DFT results

[ωB97M-V/SMD//B3LYP-D4 with no outer waters] [Au(NH3)(OH)(H2O)2]²⁺(aq), square planar, S = 0: intrinsic atomic orbital charge on Au = 1.49 e, intrinsic atomic orbital charge on the ammonia ligand = 0.45 e, intrinsic atomic orbital charge on the hydroxide ligand = -0.41 e, mean intrinsic atomic orbital charge per water ligand = 0.24 e, intrinsic atomic orbital charge on the most positive H = 0.467 e
[ωB97M-V/SMD//B3LYP-D4 with no outer waters] [Au(OH)3(H2O)] species in an aqueous medium, square planar, S = 0: intrinsic atomic orbital charge on Au = 1.47 e, mean intrinsic atomic orbital charge per hydroxide ligand = -0.56 e, intrinsic atomic orbital charge on the water ligand = 0.20 e, intrinsic atomic orbital charge on the most positive H = 0.456 e